We ran r2SCAN+rVV10 shifted to the HSE06 gap on TlPdPS4 (space group I4/mcm) and found that its calculated optical absorption onset relative to Eg is 0.47 eV, its direct absorption onset at α = 10 μm⁻¹ is 3.09 eV, its optical absorption coefficient for vertical transitions at a wavelength of 589 nm is 0.00 per μm and its ideal PCE at 0.5 μm absorber thickness (direct transitions only) is 10.7 %. When K3Ho(PO4)2 (space group P21/m) is calculated with r2SCAN meta-GGA, the b-axis electron effective mass is 0.54 m_0, the effective mass of conduction electrons along a direction inclined 13° to the reciprocal lattice vector a* is 0.60 m_0 and the electron effective mass in a direction tilted 13 degrees from the c axis is 0.62 m_0.